First-principles data

Cs3RbPt2Bi4 (Amm2); HSE; average distance between Rb and its 2 nearest neighbours: 3.346 Å
Rb2In2As2O (C2/m); r²SCAN; average distance between Rb and its 2 nearest neighbours: 3.088 Å